First-principles data

[DFT (PBEsol)] B12 C1 Si1 (R3m, rhombohedral) (remark: doubtful: the cell and its end members may not have kept one structure): mixing energy relative to B6C and B6Si in the R-3m structure = -19.24 meV/atom